Computed values

Compound	Symmetry	Theory	Result
CaRh3B2	P6/mmm	r²SCAN	Ca 3d partial density of states at the Fermi level per eV per Ca atom 0.091; Rh 4d partial density of states at the Fermi level per eV per Rh atom 0.20; B 2p partial density of states at the Fermi level per eV per B atom 0.099
Cs3Li2PbF9	P-3m1	r²SCAN	formation enthalpy -2.8 eV atom⁻¹
C10H10Cl2CuN2	P21/c	r²SCAN+rVV10 shifted to the HSE06 gap	refractive index at 589 nm in a direction 5° from the a axis 1.63; RI at 589 nm (vibration direction 18° from b) 1.87; refractive index (589 nm, 23° from c) 1.87
LiUPuSe4	Imma	r²SCAN+rVV10	maximum ρλ over the transport axes 435 ×10⁻¹⁶ Ω m²; spin polarisation of the current 100 %
Rb2PdBrCl3	Amm2	HSE	calculated band gap Eg 2.9 eV
ScVP	Pnma	r²SCAN	average volume per atom 15 Å^3/atom
Cu2Au5Zn2	C2/m	r²SCAN	maximum ρλ over the transport axes 12.8 ×10⁻¹⁶ Ω m²
BaMg4Au2	P42/mnm	r²SCAN	reflectance at 450 nm 69 %; reflectance at 550 nm 72 %; reflectance at 633 nm 71 %; reflectance at 650 nm 71 %
Zr2Pd2GaBi	I-42d	r²SCAN	K0 122 GPa
ZrMnNi	Amm2	r²SCAN	mean Bader atomic volume of zirconium 15.2 Å³; mean Bader atomic volume of manganese 14.9 Å³; mean Bader atomic volume of nickel 15.6 Å³
YBiF6	Fm-3m	r²SCAN shifted to the HSE06 gap	photon energy at which the direct absorption coefficient reaches 10 μm⁻¹ 7.13 eV; direct absorption coefficient at 589 nm 0.00 per μm; ideal solar cell efficiency for a 0.5 μm thick absorber with direct absorption only 0.0 %
LaZn2Ge	P4/mmm	r²SCAN	bandwidth of hyperbolic dispersion 0.00 eV; mean interband ε″ (800–2500 nm) 43
Ta5Mo2	C2/m	r²SCAN	Ta 5d partial density of states at the Fermi level per eV per Ta atom 0.73; Mo 4d partial density of states at the Fermi level per eV per Mo atom 0.51
EuMnOsP2	I-4m2	r²SCAN	mean Bader atomic volume of europium 19.1 Å³; mean Bader atomic volume of manganese 10.6 Å³; mean Bader atomic volume of osmium 18.9 Å³; mean Bader atomic volume of phosphorus 19.2 Å³
Sr2MgAg	P4/mmm	r²SCAN	G-modulus 11.8 GPa; E-modulus 30.7 GPa; Poisson ratio (ν) 0.30; density ρ 3.86 g/cm3; B 24.9 GPa; universal elastic anisotropy index 0.62
MnAlO3	P-1	r²SCAN+U	elastic constant C24 26.0 GPa; elastic constant C25 14.7 GPa; elastic constant C26 10.0 GPa; elastic constant C34 38.5 GPa; elastic constant C35 -29.1 GPa; elastic constant C36 12.2 GPa
LiEuNiF6	P-31c	r²SCAN+U shifted to the HSE06 gap	refractive index for 589 nm light polarised normal to the c axis 1.53; index of refraction along c at a wavelength of 589 nm 1.55
IrGa2	Pnma	r²SCAN	n(Ir 5d) per atom summed over filled states 8.1; EF-referenced center of mass of the occupied Ir 5d partial DOS -3.14 eV; n(Ga 4s) per atom summed over filled states 1.0; EF-referenced center of mass of the occupied Ga 4s partial DOS -7.18 eV; n(Ga 4p) per atom summed over filled states 2.1; EF-referenced center of mass of the occupied Ga 4p partial DOS -4.58 eV
V5Ni4P4	I4/m	r²SCAN	elastic constant C11 368 GPa; elastic constant C12 137 GPa; elastic constant C13 166 GPa; elastic constant C33 372 GPa; elastic constant C44 125 GPa; elastic constant C66 118 GPa
Pu2Pt4GaSi3	P-4m2	r²SCAN	NN Pt–Si separation 2.37 angstrom; NN Pt–Ga separation 2.49 angstrom; NN Pu–Pt separation 3.20 angstrom
Na4ZnO3	Cc	r²SCAN	E_hull 28 meV atom⁻¹; cohesive energy 3.25 eV atom⁻¹; density ρ 2.91 g/cm3
MgHfZn2	P4/mmm	r²SCAN	n(Hf 5d) per atom summed over filled states 3.7; EF-referenced center of mass of the occupied Hf 5d partial DOS -1.86 eV; n(Zn 3d) per atom summed over filled states 9.9; EF-referenced center of mass of the occupied Zn 3d partial DOS -7.47 eV
NbV2Au2	I4/mmm	r²SCAN	V spin moment magnitude (with SOC) 1.83 μ_B
ScZrRhCu	F-43m	r²SCAN	wavelength of the dip in R(λ) 460 nm; reflectance at the local minimum of the reflection spectrum 29 %